Computed values

Formula  Symmetry  System  Method  Remark  Result
AlN(0001) with its top Al layer fully capped by OH and H2O in a 3:1 ratio  -  N atom (in C2H8N, which has no bond to the surface; bonded to 2 H and 2 C; donating 2 H bonds to O) of reacted HNMe2 (turned into C2H8N (with H from the slab, with no bond to the surface)), at a coverage of 1.00/nm²  r2SCAN on r2SCAN+rVV10 geometries  the slab has an unscreened polarization field; the surface is metastable, as it has a lower form; other products may be lower  Bader charge of N (ground state) -1.21 e; Bader charge of N (with the core hole, counting its charge) -1.23 e; adsorbate's gain of Bader electrons with the core hole (which overstates the charge transfer) 0.15
bare, unpassivated (100) TiN  -  N atom (bonded to 2 C and Si, and to Ti of the surface) of intact adsorbed SiH3(NMe2), at a coverage of 0.86/nm²  r2SCAN on r2SCAN+rVV10 geometries  the hole is probably overscreened in this small cell  Bader charge of N (with the core hole, counting its charge) -1.32 e; adsorbate's gain of Bader electrons with the core hole (which overstates the charge transfer) 0.47
β-Si3N4(10-10) with 4.5 NH2 and 4.5 NH per nm²  -  surface N atom (bonded to 2 H and Si, and to Zn of the adsorbate; donating 2 H bonds to N; level with the adsorbate-free surface's top heavy atom) beside intact adsorbed ZnEt2, coverage 0.76 per nm²  r2SCAN on r2SCAN+rVV10 geometries  -  Bader charge of N (ground state) -1.68 e; Bader charge of N (with the core hole, counting its charge) -1.48 e
α-cristobalite SiO2(101) with 4.9 OCH3 per nm²  -  N atom (in NH2; bonded to 2 H, and to C of the surface; accepting an H bond from O, donating an H bond to O) of reacted NH3 (split into CH5N (with CH3 from the slab, with no bond to the surface) and H (on O)), coverage 0.61 per nm²  r2SCAN on r2SCAN+rVV10 geometries  other products may be lower  Bader charge of N (ground state) -1.19 e; Bader charge of N (with the core hole, counting its charge) -1.20 e; adsorbate's gain of Bader electrons with the core hole (which overstates the charge transfer) 0.45
hydroxylated monoclinic ZrO2(001), with 7.5 bridging OH per nm²  -  N atom (in C8H24N4Ta; bonded to 2 C and Ta, and to Zr of the surface; one of 2 alike) of the adsorbed product of the step O-H* + Ta(NMe2)5 → O-Ta(NMe2)4* + HNMe2, coverage 0.93 per nm²  r2SCAN on r2SCAN+rVV10 geometries  the product may have lower forms  Bader charge of N (ground state) -1.24 e; Bader charge of N (with the core hole, counting its charge) -1.19 e; adsorbate's gain of Bader electrons with the core hole (which overstates the charge transfer) 0.19; range of the initial-state N 1s shifts over the like atoms (highest less lowest) 0.23 eV
bare Al(111) surface  -  N atom (in NH2; bonded to 2 H, and to 2 Al of the surface; one of 2 alike) of the adsorbed product of the step N2H4 → NH2* + NH2* (N2H4 dissociates at its N-N bond), at a coverage of 0.91/nm²  r2SCAN on r2SCAN+rVV10 geometries  the product may have lower forms  Bader charge of N (ground state) -1.72 e; Bader charge of N (with the core hole, counting its charge) -1.54 e; adsorbate's gain of Bader electrons with the core hole (which overstates the charge transfer) 0.38
wurtzite GaN  P63mc  F on N's site next to Sc on Ga's site, charge +2  DFT-r2SCAN  -  Bader charge of N (mean over 2 atoms 4.0 Å from the defect's centre) -1.60 e
monoclinic HfO2(001) hydroxylated to 7.6 bridged OH groups/nm²  -  N atom (in C7H11HfN; bonded to 2 C and Hf, and to Hf of the surface) of the adsorbed product of the step O-H* + O-Hf(C5H5)(NMe2)2* → (O)2Hf(C5H5)(NMe2)* + HNMe2 (earlier: HfCp(NMe2)3 binds at O-H and loses NMe2 as HNMe2), at a coverage of 0.95/nm²  r2SCAN on r2SCAN+rVV10 geometries  the product may have lower forms  Bader charge of N (ground state) -1.29 e; Bader charge of N (with the core hole, counting its charge) -1.21 e; adsorbate's gain of Bader electrons with the core hole (which overstates the charge transfer) 0.24
h-boron nitride  -  H-vacancy pair (H_i–V_B), at the measured lattice, charge -2, atom: N with 2 B at 1.38 Å, 1.5 Å from the defect  DFT-r2SCAN  -  Bader charge of N (ground state) -2.12 e; change in the Bader charge of N (from the perfect crystal) 0.10 e
hydroxylated α-Al2O3(0001), with 15.3 bridging OH per nm²  -  N atom (in C12H29N3Ta; bonded to 2 C and Ta; one of 2 alike) of the adsorbed product of the step O-H* + Ta(NtBu)(NEt2)3 → O-Ta(NtBu)(NEt2)2* + HNEt2, coverage 0.73 per nm²  r2SCAN on r2SCAN+rVV10 geometries  the product may have lower forms  Bader charge of N (ground state) -1.25 e; Bader charge of N (with the core hole, counting its charge) -1.19 e; adsorbate's gain of Bader electrons with the core hole (which overstates the charge transfer) 0.17
bare Ge(100), with buckled dimers (p(2×2))  -  N atom (bonded to 2 C and Hf) of intact adsorbed HfCp(NMe2)3, coverage 0.78 per nm²  r2SCAN on r2SCAN+rVV10 geometries  partly dissociated, with a bond stretched by over 18%  Bader charge of N (ground state) -1.28 e; Bader charge of N (with the core hole, counting its charge) -1.19 e; adsorbate's gain of Bader electrons with the core hole (which overstates the charge transfer) 0.33
cubic RuTi  Pm-3m  one N atom captured by the Ti monovacancy, N coordinated by 1 Ru and 4 Ti, one Ru atom displaced from its own site onto the Ti sublattice  DFT-r2SCAN  -  Bader charge of N -1.51 e; Bader volume of N 10.7 Å³
cubic elemental silicon  Fd-3m  (111) cleavage with N occupying interstitial sites on the fracture plane, 1.95 N atoms/nm² (1 per 4 primitive surface cells), charge-neutral supercell, cleaved between atomic layers 2.36 Å apart, N on the relaxed cleavage surface  DFT-r2SCAN  -  Bader charge of N -2.32 e; height of N above the outermost host atom -1.99 Å; magnetic moment of N 0.06 μB
bare Ru(0001)  -  N atom (bonded to 2 C and Ta) of intact adsorbed Ta(NtBu)(NEt2)3, coverage 0.63 per nm²  r2SCAN on r2SCAN+rVV10 geometries  -  Bader charge of N (ground state) -1.24 e; Bader charge of N (with the core hole, counting its charge) -1.18 e; adsorbate's gain of Bader electrons with the core hole (which overstates the charge transfer) 0.72
surface-hydroxylated anatase TiO2(001) (4.7 OH_t/nm²)  -  N atom (bonded to 2 C, and to Ti of the surface) of intact adsorbed pyridine, at a coverage of 0.78/nm²  r2SCAN on r2SCAN+rVV10 geometries  the real surface's full reconstruction is left out  Bader charge of N (ground state) -1.35 e; Bader charge of N (with the core hole, counting its charge) -1.20 e; adsorbate's gain of Bader electrons with the core hole (which overstates the charge transfer) 0.17
o-Hf0.5Zr0.5O2 layer with a TiN(111) electrode on each side  -  N atom (bonded to 6 Ti at 2.06 to 2.13 Å; 3.0 Å from the defect's centre; 1.2 Å into the electrode from the electrode's outer plane that the polarization points towards) at O on N's site (1.2 Å into the electrode from the electrode's outer plane that the polarization points towards) in a stack  DFT-r2SCAN  one small model of the interface; the stack's own moments are left out  Bader charge of N (ground state) -1.88 e
hexagonal lanthanum sesquioxide  P-3m1  N-Ge pair (N_O–Ge_La), charge 0, on the O site with 4 La at 2.37 to 2.45 Å, atom: N with 1 Ge at 1.80 Å and 3 La at 2.49 to 2.67 Å, part of the defect  DFT-r2SCAN  -  Bader charge of N (ground state) -1.66 e